First-principles data

| Crystal | Space group | Functional | Remark | Result |
|---|---|---|---|---|
| rhombohedral GaBP$_2$ | R3m | WC | doubtful: it includes the strain energy of another functional's geometry | formation energy -0.16 eV/atom |
| L12 ScPt$_3$ | Pm$\bar{3}$m | r2SCAN | - | density of states within about 0.4 eV of the Fermi level 0.590 states/eV per atom |